Simulation summary

| compound | space group | system | theory | remark | result |
|---|---|---|---|---|---|
| Mo3ReS8 | Pmm2 | - | GFN1-xTB (tight binding) | doubtful: it relaxed to a cell whose proportions differ from the given one's by over 8% | DOS within ~0.4 eV of EF 0.229 states/eV per atom; polycrystalline shear modulus in the Voigt-Reuss-Hill approximation 19.70 GPa; Hill-averaged Young's modulus 52.45 GPa |
| Ga4As3Sb | R3m | - | DFT-PBE | - | unit cell dimension a 4.163 angstrom; c-axis length 40.75 angstrom |
| Pt₉GaSn₂ | P3̄m1, #164 | - | DFT-r2SCAN | doubtful: it includes the strain energy of another functional's geometry | E_form -0.4 eV atom⁻¹ |
| Li₂TaPO₆ | R3, #146 | neutral missing P atom, 40-atom cell | DFT-PBE | - | theoretical widest DOS gap near the Fermi level EF 3.776 eV; theoretical energy of the lowest unoccupied state relative to the highest occupied state 0.000 eV |
| In₂Ga₂AlP₅ | R3m, #160 | (112̄0) surface plane, 6.0 Å film | DFT-r2SCAN | doubtful: it includes the strain energy of another functional's geometry | surface energy σ 0.8 J/m^2 |
| TiSSe | P3m1, #156 | nanosheet, 2 layers | MS2 | - | DOS within ~0.2 eV of EF 0.190 states/eV per atom |
| silicon | - | (111) surface plane, 15.7 Å film, hydrogen-capped | DFT-PBE | - | EA 3.8 eV |
| dinickel boride | I4/mcm, #140 | (101) surface plane, 6.4 Å film | vdW-DF-cx | - | work function φ 5.0 eV |